DFT results

r²SCAN+rVV10 run on clean Ge(100)-p(2×2) with buckled dimers, Zr atom (in Cl3Zr; bonded to 3 Cl, and to 3 Ge of the surface) of the adsorbed product of the step ZrCl4 → ZrCl3* + Cl*, coverage 0.78 per nm² (remark: the product may have lower forms) finished: shortest Zr-Cl bond distance = 2.34 Å, longest Zr–Cl bond = 2.72 Å, smallest r(Zr–Ge) to a substrate atom = 2.70 Å, max. Zr-Ge bond length (adsorbate-substrate) = 3.23 Å, vertical distance above the highest heavy atom of the adsorbate-free surface = 1.5 Å
r²SCAN+rVV10 run on amorphous SiO2 with 4.1 F per nm², Zr atom (bonded to 4 Cl, and to F of the surface) of intact adsorbed ZrCl4, coverage 0.69 per nm² (remark: one small patch, and a learned potential made the glass; the surface is metastable, as it has a lower form) finished: shortest Zr-Cl bond distance = 2.32 Å, longest Zr–Cl bond = 2.35 Å, length of the Zr-F bond to the substrate = 2.67 Å, vertical distance above the highest heavy atom of the adsorbate-free surface = 0.3 Å